## monoclinic CaTaVO6 (Cm)
B3PW91 results
calculated VBM–CBM gap: 4.18 eV